DFT results

Q: What does r2SCAN+rVV10 give for an unsupported 6-cation-layer Hf₀.₅Zr₀.₅O₂ (101) slab cleaved from the tetragonal P42/nmc phase (indexed on a 3.6 × 3.6 × 5.2 Å cell, Hf and Zr in alternate planes, with 2 H2O taken up on each face, doped with 1 Sr for Hf and 1 O vacancy per 45 Å² cell, dopants in the second cation layer at the face with the higher vacuum level before doping) (remark: not checked against measurements; includes a lasting rearrangement of the host)?
A: The average effective coordination number of Sr is 7.0, the avg. bond length (Sr) is 2.478 angstrom, the mean Bader charge q_B of strontium is 1.60 e, the minimum distance between Sr and the oxygen vacancy is 3.76 angstrom and the mean change in the vectors of bonds distant from the dopant sites is 0.05 angstrom.